compound & system & method & remark & lowest formation energy plus long-range migration barrier (charge +2) [eV] \\
\hline
oxygen vacancy in amorphous InGaZnO$_4$ (cooling rate 270 K/ps) & E$_F$ at CBM, ½O$_2$ as reference state, 168-atom structure no. 1 & HSE06 (relaxed in HSE06) & a learned potential made the glass; not checked against measurements; the highest saddle's energy is only estimated; corrected for the glass's own relaxation & 3.94 \\